Computed values

A nearest-neighbor Li<sub>Zn</sub>–Hf<sub>In</sub> pair in indium gallium zinc oxide (InGaZnO<sub>4</sub>) (space group #10) (ordered cations, ground-state configuration in each charge state) was studied in HSE (remark: the pair may not be bound; the supercell may bias an open shell's anisotropy; not checked against measurements), where its min eig(P<sub>ij</sub>), elastic dipole tensor, q = +2, E<sub>F</sub> − E<sub>VBM</sub> = 0 (positive for expansion) equals -3.3 eV, its elastic dipole tensor, middle principal component, q = +2, E<sub>F</sub> at VBM, positive if the defect expands the lattice equals 2.2 eV and its largest principal value of the elastic dipole tensor in charge state +2 with the Fermi level at the VBM (positive for lattice expansion) equals 8.4 eV.

Within binary-encounter-Bethe (BEB) theory on Hartree-Fock orbitals with an ωB97M-V threshold, gaseous HfHCl2 (name: dichlorohydridohafnium) (remark: not checked against measurements; Hartree-Fock's electronic state may differ from DFT's) is found to have a peak electron-impact total ionization cross section (TICS) of 10.9 Å² and an electron energy at the peak of the ionisation cross section of 67 eV.